Simulation summary

| Formula | Symmetry | Method | Result |
|---|---|---|---|
| AgInSn2 | P4/mmm | HISS | elastic constant C13 47.25 GPa; elastic constant C33 48.49 GPa; elastic constant C44 13.51 GPa; Poisson's ratio (Hill average) 0.412; longitudinal speed of sound in a polycrystal 2.823 km/s; transverse speed of sound in a polycrystal 1.093 km/s |
| Ti3Te4 | R-3m | rVV10 | elastic constant C13 25.18 GPa; elastic constant C33 56.46 GPa; elastic constant C44 6.71 GPa; largest spin moment on one atom 1.221 μB; Poisson's ratio (Hill average) 0.330 |
| RbNaBr2 | No. 166 | DFT-HSE06 | elastic constant C13 11.50 GPa; elastic constant C33 27.47 GPa; elastic constant C44 11.01 GPa; Poisson's ratio (Hill average) 0.281; longitudinal speed of sound in a polycrystal 2.837 km/s; transverse speed of sound in a polycrystal 1.564 km/s |
| RbIrSe2 | No. 166 | DFT-PBEsol | elastic constant C13 37.27 GPa; elastic constant C33 70.93 GPa; elastic constant C44 31.40 GPa; Poisson's ratio (Hill average) 0.265; longitudinal speed of sound in a polycrystal 3.756 km/s; transverse speed of sound in a polycrystal 2.123 km/s |
| La2PbTiO6 | No. 148 | DFT-PBEsol | elastic constant C13 43.40 GPa; elastic constant C33 146.1 GPa; elastic constant C44 32.22 GPa; Poisson's ratio (Hill average) 0.322; longitudinal speed of sound in a polycrystal 4.742 km/s; transverse speed of sound in a polycrystal 2.432 km/s |
| HfTi2Pt4P4 | No. 121 | DFT-PBEsol | elastic constant C13 129.1 GPa; elastic constant C33 174.4 GPa; elastic constant C44 56.48 GPa; Poisson's ratio (Hill average) 0.371; longitudinal speed of sound in a polycrystal 4.502 km/s; transverse speed of sound in a polycrystal 2.040 km/s |
| NaBeAs | No. 187 | DFT (LDA) | elastic constant C13 5.50 GPa; elastic constant C33 69.18 GPa; elastic constant C44 10.92 GPa; Poisson's ratio (Hill average) 0.246 |
| Sr2H2BrI | P4mm | PBEsol+D3(BJ) | elastic constant C13 29.73 GPa; elastic constant C33 44.26 GPa; elastic constant C44 29.27 GPa; Poisson's ratio (Hill average) 0.244; longitudinal speed of sound in a polycrystal 3.849 km/s; transverse speed of sound in a polycrystal 2.240 km/s |
| Sc2SnSb | No. 166 | HISS | elastic constant C13 55.80 GPa; elastic constant C33 114.9 GPa; elastic constant C44 50.01 GPa; Poisson's ratio (Hill average) 0.348; longitudinal speed of sound in a polycrystal 4.278 km/s; transverse speed of sound in a polycrystal 2.067 km/s |
| Ga5P4Sb | No. 119 | DFT-PBEsol | elastic constant C13 54.12 GPa; elastic constant C33 119.8 GPa; elastic constant C44 56.57 GPa; Poisson's ratio (Hill average) 0.247; Vickers hardness (empirical estimate) 7.006 GPa; longitudinal speed of sound in a polycrystal 5.502 km/s |
| HfIr2Zn | No. 123 | DFT-PBEsol | elastic constant C13 203.8 GPa; elastic constant C33 308.3 GPa; elastic constant C44 112.4 GPa; Drude plasma energy (mean over directions) 3.748 eV; Drude plasma energy (in the basal plane) 3.517 eV; Drude plasma energy (along c) 4.171 eV |
| WNi2 | P6/mmm | HISS | elastic constant C13 147.4 GPa; elastic constant C33 641.7 GPa; elastic constant C44 60.81 GPa; Poisson's ratio (Hill average) 0.347; longitudinal speed of sound in a polycrystal 5.536 km/s; transverse speed of sound in a polycrystal 2.682 km/s |
| Ti2GeO6 | No. 162 | DFT-PBEsol | elastic constant C13 153.8 GPa; elastic constant C33 338.4 GPa; elastic constant C44 148.3 GPa; Poisson's ratio (Hill average) 0.261; longitudinal speed of sound in a polycrystal 9.079 km/s; transverse speed of sound in a polycrystal 5.160 km/s |
| TaIr | No. 123 | HSE12s | elastic constant C13 213.8 GPa; elastic constant C33 549.7 GPa; elastic constant C44 146.5 GPa; Poisson's ratio (Hill average) 0.327; longitudinal speed of sound in a polycrystal 4.884 km/s; transverse speed of sound in a polycrystal 2.477 km/s |
| CaTlSeCl | R3m | DFT (LDA) | elastic constant C13 19.08 GPa; elastic constant C33 38.47 GPa; elastic constant C44 12.28 GPa; Poisson's ratio (Hill average) 0.294 |
| VReP2 | No. 164 | DFT-PBEsol | elastic constant C13 180.0 GPa; elastic constant C33 460.7 GPa; elastic constant C44 238.0 GPa; Drude plasma energy (mean over directions) 4.775 eV; Drude plasma energy (in the basal plane) 4.601 eV; Drude plasma energy (along c) 5.104 eV |
| CaBiAsO6 | No. 149 | DFT-PBEsol | elastic constant C13 52.59 GPa; elastic constant C33 111.6 GPa; elastic constant C44 41.87 GPa; Poisson's ratio (Hill average) 0.292; longitudinal speed of sound in a polycrystal 5.348 km/s; transverse speed of sound in a polycrystal 2.898 km/s |
| MgAg2SiS4 | No. 82 | HISS | elastic constant C13 54.17 GPa; elastic constant C33 77.74 GPa; elastic constant C44 25.26 GPa; Poisson's ratio (Hill average) 0.358; longitudinal speed of sound in a polycrystal 4.823 km/s; transverse speed of sound in a polycrystal 2.268 km/s |
| LuInAl2O6 | No. 164 | DFT-PBEsol | elastic constant C13 147.1 GPa; elastic constant C33 303.8 GPa; elastic constant C44 123.4 GPa; Poisson's ratio (Hill average) 0.296; longitudinal speed of sound in a polycrystal 6.934 km/s; transverse speed of sound in a polycrystal 3.735 km/s |
| Ca3S2Se | No. 164 | DFT-PBEsol | elastic constant C13 37.29 GPa; elastic constant C33 99.90 GPa; elastic constant C44 47.06 GPa; Poisson's ratio (Hill average) 0.225; longitudinal speed of sound in a polycrystal 5.954 km/s; transverse speed of sound in a polycrystal 3.549 km/s |
| GaAl7P8 | No. 156 | DFT-PBEsol | elastic constant C13 44.93 GPa; elastic constant C33 173.7 GPa; elastic constant C44 36.37 GPa; Poisson's ratio (Hill average) 0.279; Vickers hardness (empirical estimate) 6.770 GPa; longitudinal speed of sound in a polycrystal 7.543 km/s |
| MgZr2N | R3m | DFT-PBEsol | elastic constant C13 60.68 GPa; elastic constant C33 168.7 GPa; elastic constant C44 38.80 GPa; Drude plasma energy (mean over directions) 3.721 eV; Drude plasma energy (in the basal plane) 3.888 eV; Drude plasma energy (along c) 3.362 eV |
| Li2InAlSe4 | I-4 | DFT-PBEsol | elastic constant C13 31.99 GPa; elastic constant C33 49.85 GPa; elastic constant C44 22.88 GPa; Poisson's ratio (Hill average) 0.317; longitudinal speed of sound in a polycrystal 3.734 km/s; transverse speed of sound in a polycrystal 1.933 km/s |
| B2NP | P3m1 | HSEsol | elastic constant C13 63.22 GPa; elastic constant C33 710.9 GPa; elastic constant C44 185.1 GPa; Poisson's ratio (Hill average) 0.159; Vickers hardness (empirical estimate) 32.06 GPa; longitudinal speed of sound in a polycrystal 12.73 km/s |
| CaYPt2 | No. 123 | DFT-HSE06 | elastic constant C13 52.96 GPa; elastic constant C33 126.6 GPa; elastic constant C44 33.46 GPa; Poisson's ratio (Hill average) 0.304; longitudinal speed of sound in a polycrystal 3.567 km/s; transverse speed of sound in a polycrystal 1.892 km/s |
| WVS3Se | No. 156 | HSE06+D3(BJ) | elastic constant C13 22.02 GPa; elastic constant C33 78.12 GPa; elastic constant C44 25.57 GPa; largest spin moment on one atom 1.054 μB; Poisson's ratio (Hill average) 0.205 |
| Nb2RuCu | No. 123 | DFT-PBEsol | elastic constant C13 187.8 GPa; elastic constant C33 310.0 GPa; elastic constant C44 113.7 GPa; Poisson's ratio (Hill average) 0.351; longitudinal speed of sound in a polycrystal 5.665 km/s; transverse speed of sound in a polycrystal 2.711 km/s |
| TaNiGa | No. 107 | DFT-PBEsol | elastic constant C13 165.5 GPa; elastic constant C33 246.7 GPa; elastic constant C44 120.8 GPa; Drude plasma energy (mean over directions) 4.964 eV; Drude plasma energy (in the basal plane) 4.912 eV; Drude plasma energy (along c) 5.067 eV |
| MgScTi | P3m1 | HSE12 | elastic constant C13 12.59 GPa; elastic constant C33 164.4 GPa; elastic constant C44 37.46 GPa; Poisson's ratio (Hill average) 0.221; longitudinal speed of sound in a polycrystal 6.376 km/s; transverse speed of sound in a polycrystal 3.814 km/s |
| KScTe2 | No. 194 | HSEsol | elastic constant C13 19.56 GPa; elastic constant C33 59.99 GPa; elastic constant C44 20.16 GPa; Poisson's ratio (Hill average) 0.250; longitudinal speed of sound in a polycrystal 3.719 km/s; transverse speed of sound in a polycrystal 2.147 km/s |
| Ga7As6P | No. 119 | DFT-PBEsol | elastic constant C13 50.67 GPa; elastic constant C33 112.5 GPa; elastic constant C44 56.29 GPa; Poisson's ratio (Hill average) 0.242; Vickers hardness (empirical estimate) 6.722 GPa; longitudinal speed of sound in a polycrystal 5.033 km/s |
| ZnAu2Al | P4/mmm | DFT-PBEsol | elastic constant C13 135.8 GPa; elastic constant C33 145.1 GPa; elastic constant C44 45.66 GPa; Poisson's ratio (Hill average) 0.444; longitudinal speed of sound in a polycrystal 3.540 km/s; transverse speed of sound in a polycrystal 1.128 km/s |